Computed values

Within HSE06 hybrid DFT, an O vacancy with 2 Al in place of 2 Hf beside it near the interface of amorphous HfO2 on amorphous SiO2 (1.2 Å into the amorphous HfO2 from interface 1) (remark: one site in one model; shallow levels aren't counted; a nearby site is lower; a lower state of another sort isn't counted; includes a wider rearrangement of the stack) is found to have a preferred charge state for a Fermi level at the valence band top of amorphous HfO2 of 2 e and a thermodynamically stable charge state for EF at the a-HfO2 CBM of -2 e.